{"formula": "S at the asymmetric 52.2° grain boundary (3 -4 0)/(2 -11 10) (Σ75) in bcc Mo", "case": "lowest arrangement found, 1.34 solute atoms per nm²", "xc": "DFT-r2SCAN", "remark": "not checked against measurements", "segregation energy per solute, mean, from its most favourable site in bulk Mo (negative if bound) [eV]": -3.03}